Computed values

Ag$_{5}$Cl$_{3}$I$_{2}$ (Immm, No. 71), +2% isotropic strain within the (001) plane
functional: DFT-PBEsol
computed energy band gap: 0.5 eV

KLaO$_{2}$ (R$\bar{3}$m, No. 166)
functional: GW (G0W0@PBE)
computed energy band gap: 5.3 eV